First-principles data

Q: What does LAK on r²SCAN geometries give for an O atom (bonded to 3 In and 1 Zn; 2.98 Å from the defect) at interstitial H (charge +1; as a hydroxyl; nearest metals Zn at 2.6 Å, Zn at 2.6 Å, Zn at 2.7 Å, In at 2.9 Å and Ga at 3.1 Å) in a-InGaZnO4 (cooling rate 270 K/ps) (remark: such values missed their lab check; a learned potential made the glass)?
A: The ¹⁷O NMR quadrupolar coupling parameter C_Q is -2.71 MHz.